Calculated properties

We ran DFT-PBE on YSc2In3N6 in C2/m (remark: doubtful) and found that its effective mass of electrons is 0.22 m_e.